DFT results

compound & space group & system & theory & magnon bandwidth by linear response [meV] \\
\hline
FeRh10B3 & Fm-3m & transition: Curie & r²SCAN linear response & 24 \\